N on As's site with added H near the interface of Al2O3 on As-terminated In0.5Ga0.5As(001), depth 3.8 Å in the In0.5Ga0.5As, upper As-terminated (001) face against Al2O3, interface 1 / HISS (remark: one site in one model; a metastable level in HSE06; includes a wider rearrangement of the stack; the same calculation in HSE06 missed its lab check) / ε(0/-1) − E_VBM, In0.5Ga0.5As: 0.82 eV
near-interface V_As in a pseudomorphic In0.5Al0.5As/In0.5Ga0.5As(001) heterostructure, distance into In0.5Al0.5As from interface 1: 5.1 Å, first coordination shell of 2 Al and 2 In / r2SCAN meta-GGA (remark: one site in one model; one charge is only metastable; the defect moves or rebonds away from this site; includes a wider rearrangement of the stack; not converged with the cell's size; the same calculation in HSE06 missed its lab check) / ε(-2/-3) − E_VBM, In0.5Ga0.5As: 0.89 eV
near-interface V_In in a pseudomorphic In0.5Ga0.5As/InP(001) heterostructure, 2.2 Å from interface 1 on the In0.5Ga0.5As side, site with 4 As neighbors / HSE06 hybrid DFT (remark: one site in one model; a metastable level; the defect moves or rebonds away from this site; this method missed its lab check) / ε(+3/+2) − E_VBM, In0.5Ga0.5As: 0.14 eV / depth of the (+3/+2) level below the In0.5Ga0.5As conduction band minimum: 0.37 eV / ε(+3/+2) − E_VBM, InP: 0.60 eV / depth of the (+3/+2) level below the InP conduction band minimum: 0.72 eV